Calculations on a surface Ta atom (bonded to H and 10 Ta, and to C of the adsorbate; 0.1 Å above the adsorbate-free surface's top heavy atom; one of 4 alike) beside reacted Pt(MeCp)Me3 (split into C8H13Pt (on Ta) and CH3 (on Ta)) on clean Ta(110) (coverage = 0.81/nm2) with RPBE ΔSCF on r2SCAN+rVV10 geometries (remark: its lab check passed, but had no case like this; other products may be lower) yield a core-level Ta 4f7/2 binding energy (from the Fermi level, calibrated to one measured line) of 21.95 eV and a core-level Ta 4f7/2 binding-energy shift (relative to the substrate's own line) of 0.38 eV. Calculations on a surface Ta atom (bonded to 5 N, and to Cl of the adsorbate; 0.6 Å below the adsorbate-free surface's top heavy atom; one of 2 alike) beside intact adsorbed SiH2Cl2 on adsorbate-free cubic-phase TaN(100) with structural distortion (coverage = 0.65/nm2) with r2SCAN ΔSCF on r2SCAN+rVV10 geometries (remark: its lab check passed, but had no case like this; the thin slab distorts; the surface is metastable, as it has a lower form; the slab is probably too thin, so it may be 0.4 eV off; its calibration, in a metal, may not carry over; at best metastable, as a reacted form is lower) yield a core-level Ta 4f7/2 binding energy (from the Fermi level, calibrated to one measured line) of 23.91 eV.